DFT results

Compound & Space group & Case & Theory & Remark & Result & expt. \\
\hline
Sc$_2$TaBiO$_8$ & I-4 & - & PET-MAD-S 1.6 (machine-learned potential) & - & average volume per atom 11 Å3/atom & - \\
ditantalum boride (Ta$_2$B) & I4/mcm & - & revTPSS & doubtful: it includes the strain energy of another functional's geometry & E$_f$ -0.6 eV atom⁻¹ & - \\
zirconium(I) chloride (ZrCl) & - & ultrathin sheet, isotropic in-plane strain of +0.8% & GGA-PBEsol & - & average nearest-neighbor distance 2.610 Å; out-of-plane distance between the outermost atoms 5.779 Å; shortest center-to-vertex distance in the Cl coordination polyhedron 2.610 Å; maximum first-shell bond length around chlorine 2.610 Å & - \\
3C-metallic silver & - & - & GGA-PBE & - & VRH Poisson's ratio 0.363; aggregate compressional wave velocity V$_P$ 3.576 km s⁻¹; transverse sound velocity v$_t$ of the polycrystalline aggregate 1.656 km s⁻¹; Debye temperature Θ$_D$ from the average sound velocity 212.6 K & Poisson's ratio = 0.37 (fcc), longitudinal speed of sound = 3.65 km/s (isotropic), transverse speed of sound = 1.59 km/s (293 K, isotropic solid), Debye temperature = 215 K (representative value) \\